compound	system	functional	shortest B–Mo interatomic distance [Å]	net atomic charge of the B solute from Bader analysis [e]	additional expansion perpendicular to the boundary plane vs. the clean boundary [Å]
B at the symmetric Σ9 (221)[1$\bar{1}$0] tilt GB in Mo (bcc)	interstitial site, solute coverage 1.12 atoms/nm²	r2SCAN	2.21	-0.91	0.06